Calculated properties

Formula & Space group & System & Method & Remark & Result & expt. \\
\hline
ZrSnS4 & P2/m, no. 10 & two-dimensional (2D) nanosheet, 1 layer & CHGNet 0.3.0+D3(BJ) (machine-learned potential) & - & cleavage energy 0.40 J/m2 & - \\
SnGeSe2(11-20) slab & R3m, no. 160 & 4.1 Å film & HSE06@PBE & - & theoretical E_g (direct) 1.966 eV & - \\
β-gallium(III) selenide & - & - & PBE+D3(BJ) & - & formation energy -0.59 eV/atom & Ga2Se3 (phase not stated): formation enthalpy = -406 kJ/mol (298 K, emf cell) \\
InSbTe3 & R3m, no. 160 & two-dimensional (2D) nanosheet, 1 layer & optB88-vdW & doubtful: it includes the strain energy of another functional's geometry & formation energy -0.10 eV/atom & - \\